Al on the Ti sublattice at the (113) twin in C54 TiSi<sub>2</sub> (coverage of 1.4 solute atoms per nm², with c the longest axis and a the shortest) was studied in r²SCAN, where its shortest Al-Si contact equals 2.52 angstrom, its shortest Al-Ti contact equals 3.11 angstrom, its Bader charge on the aluminum solute equals 1.73 e and its solute-induced expansion normal to the boundary (relative to the clean boundary) equals 0.04 angstrom.